Computed values

LAK ΔSCF on r2SCAN geometries predicts that an In atom (neighbours O at 2.10, 2.11, 2.13 and 2.33 Å; H at 1.81 Å; nearest metal Ga at 2.91 Å; 1.81 Å from the defect) at interstitial H (charge -1; as H on metal; nearest metals In at 1.8 Å, In at 2.0 Å, Ga at 3.0 Å, Ga at 3.0 Å and In at 3.1 Å) in amorphous InGaZnO4 (remark: not checked against measurements; a learned potential made the glass; usually not the lowest form at this charge; includes a lasting rearrangement of the glass; without the cell's charged background, about 0.2 eV higher per unit of positive charge) has an In 3d core-level shift (CLS) from the mean In binding energy in the pristine film of 0.16 eV.